Computed values

HfNi₃(0001) surface [P6₃/mmc, no. 194], 8.6 Å slab | GGA-PBE | average distance from each atom to its closest neighbor 2.547 Å | slab thickness d between the centres of the outermost atoms 6.340 Å | closest atom–atom distance 2.493 Å